crystal, symmetry, case, functional, result
monoclinic Pt4SiGe3, Pm, +3% biaxial strain in the (100) plane, rSCAN, average DOS within approximately ±0.2 eV of the Fermi level 0.305 states/eV per atom; strain energy 18.55 meV/atom; average in-plane stress (tensile positive) 5.856 GPa
orthorhombic Pt3Mg3ZnSn, Pmm2, -, DFT (LDA), average DOS within approximately ±0.2 eV of the Fermi level 0.361 states/eV per atom